monoclinic ZrTi$_{2}$TaN$_{4}$ [P2/m], Pb on the Zr site, 1 in 4 / GGA-PBEsol / substitutional energy 8.12 eV